DFT results

4H-SiC (space group P63mc), Mg on Si's site next to Mg on Si's site, on the hexagonal site of Si and the quasi-cubic site of Si, net spin 2 μB at charge 0 and 3 μB at charge -1, in a metastable form at charge -1 by HISS (remark: the spin is unsure; may be a broken-symmetry spin state; such values missed their lab check) → emission linewidth at 0 K for electron capture by the 0 charge state 0.43 eV, emission bandwidth at 0 K for hole capture by a center of charge -1 0.41 eV